Cd (space group Fm-3m); PBE+D3(BJ)+SOC (remark: doubtful); average Fermi velocity 13.37 10⁵ m/s
AgAl (space group R-3m); PW91 (remark: doubtful); average Fermi velocity 8.612 10⁵ m/s
TiS2 (space group P-3m1); WC; average Fermi velocity 3.467 10⁵ m/s
delafossite PdCoO2 (space group R-3m); DFT-PBEsol; average Fermi velocity 4.465 10⁵ m/s
GdSb (space group Fm-3m); DFT-PBE; average Fermi velocity 7.684 10⁵ m/s; maximum local spin moment 7.038 Bohr magnetons
Cu3Ni (space group Pm-3m); r2SCAN+rVV10 (remark: doubtful); average Fermi velocity 5.177 10⁵ m/s
L12 PtAu3; DFT (LDA) (remark: doubtful); average Fermi velocity 6.878 10⁵ m/s
Ac (space group Fm-3m); DFT (LDA) (remark: doubtful); average Fermi velocity 3.544 10⁵ m/s
CuSnO2 (space group P4mm); LDA+U; average Fermi velocity 3.517 10⁵ m/s
L11 NiCu; DFT (LDA); average Fermi velocity 3.564 10⁵ m/s; maximum local spin moment 0.000 Bohr magnetons
PdAu2 (space group I4/mmm); DFT-r2SCAN; average Fermi velocity 8.788 10⁵ m/s
ordered TiSi0.5Ge0.5 (space group C2/m); WC (remark: doubtful); average Fermi velocity 3.407 10⁵ m/s
MnFeTe2 (space group P-3m1); DFT (LDA); average Fermi velocity 2.923 10⁵ m/s; maximum local spin moment 3.987 Bohr magnetons
GeAlAsSe (space group P4/mmm); DFT-PBE (remark: doubtful); average Fermi velocity 7.538 10⁵ m/s
AuGaTe2 (space group P3m1); DFT (LDA) (remark: doubtful); average Fermi velocity 3.707 10⁵ m/s
zinc blende GdO; DFT-PBE (remark: not the ground state); average Fermi velocity 1.886 10⁵ m/s; maximum local spin moment 6.877 Bohr magnetons